Simulation summary

crystal; case; theory; Al-I distance (bond that the reaction forms) [Å]; Al-I Mayer bond order (bond that the reaction forms)
intermediate complex in the ligand exchange CuI + Al(C₂H₅)₃ → Cu(C₂H₅) + Al(C₂H₅)₂I in the gas phase; spin multiplicity 1, containing both the breaking and the forming bonds; ωB97X-D3(BJ); 2.83; 0.40